Computed values

HSE06 run on BaZn2Bi2 (10-11) (P-3m1), film thickness 10.8 Å (remark: doubtful: it includes the strain energy of another functional's geometry) finished: surface energy γ = 0.23 J/m^2
PBEsol run on TiNiSi-type LaPdSn (0 0 1), film thickness 11.9 Å finished: surface energy γ = 1.30 J/m^2
HSE06 run on Ag4Zn5Al (1 1 0) (P4/mmm), film thickness 7.9 Å (remark: doubtful: it includes the strain energy of another functional's geometry) finished: surface energy γ = 0.93 J/m^2
HSE06 run on Ti4Fe (1 0 0) (I4/m), film thickness 14.1 Å (remark: doubtful: it includes the strain energy of another functional's geometry) finished: surface energy γ = 2.61 J/m^2
GAM run on MgTiIrGa (1 1 0) (F-43m), film thickness 19.7 Å (remark: doubtful: it includes the strain energy of another functional's geometry) finished: surface energy γ = 2.15 J/m^2
HSE06 run on Ti2Fe3Pt4 (0 0 1) (C2/m), film thickness 15.3 Å (remark: doubtful: it includes the strain energy of another functional's geometry) finished: surface energy γ = 1.99 J/m^2
r2SCAN run on Mg2NiAg (1 1 0) (P4/mmm), film thickness 10.8 Å finished: surface energy γ = 1.14 J/m^2
r2SCAN run on SrAu2AgAl2 (P-3m1), (11-20) surface, 8.8 Å film finished: surface energy γ = 0.99 J/m^2
LDA run on Ti2Nb (0 0 1) (I4/mmm), film thickness 8.7 Å (remark: doubtful: it includes the strain energy of another functional's geometry) finished: surface energy γ = 1.88 J/m^2
PET-MAD-S 1.6 (machine-learned potential) run on Zr2CS MAX phase (11-20) (P6_3/mmc), film thickness 6.8 Å finished: surface energy γ = 2.33 J/m^2
PET-OMat-S (machine-learned potential) run on MgMnBi2S4Br2 (C2/m), (110) surface, 11.1 Å film (remark: not the ground state) finished: surface energy γ = 0.28 J/m^2
PET-OMAD-S (machine-learned potential) run on SrPd2Bi (1 0 0) (Pna2_1), film thickness 11.6 Å finished: surface energy γ = 0.67 J/m^2
LDA run on GaAl2C (10-10) (P6_3/mmc), film thickness 5.3 Å (remark: doubtful: it includes the strain energy of another functional's geometry) finished: surface energy γ = 1.48 J/m^2
OFR2 run on SrNi2Ga2 (1 0 0) (P4/nmm), film thickness 4.2 Å (remark: doubtful: it includes the strain energy of another functional's geometry) finished: surface energy γ = 0.98 J/m^2
HSE06 run on Hf2Se3 (0 1 0) (P2_1/m), film thickness 5.5 Å (remark: doubtful: it includes the strain energy of another functional's geometry) finished: surface energy γ = 0.76 J/m^2
r2SCAN run on CeTi2O6 (10-11) (P-31m), film thickness 13.0 Å finished: surface energy γ = 0.82 J/m^2
GAM run on Ta6VFe (I4/mmm), (100) surface, 8.9 Å film (remark: doubtful: it includes the strain energy of another functional's geometry) finished: surface energy γ = 3.07 J/m^2
PBEsol run on B1 ZnO (1 1 0), film thickness 7.6 Å finished: surface energy γ = 1.65 J/m^2
optB86b-vdW run on CsSnBi (10-10) (P6_3mc), film thickness 7.9 Å (remark: doubtful: it includes the strain energy of another functional's geometry) finished: surface energy γ = 0.49 J/m^2
MACE-MPA-0 (machine-learned potential) run on BeZnTe2 (Cm), (010) surface, 6.2 Å film finished: surface energy γ = 0.27 J/m^2
r²SCAN+SOC run on PtPdIn (0 1 0) (C2/m), film thickness 6.2 Å (remark: doubtful: it includes the strain energy of another functional's geometry) finished: surface energy γ = 1.43 J/m^2
r2SCAN run on Al2BP2As (I-4m2), (100) surface, 7.3 Å film finished: surface energy γ = 0.86 J/m^2
HSE06 run on WCr (1 1 0) (Pm-3m), film thickness 10.6 Å (remark: doubtful: it includes the strain energy of another functional's geometry) finished: surface energy γ = 3.89 J/m^2
LDA run on WMo2Ge6 (0 1 0) (Fmmm), film thickness 8.2 Å (remark: doubtful: it includes the strain energy of another functional's geometry) finished: surface energy γ = 1.79 J/m^2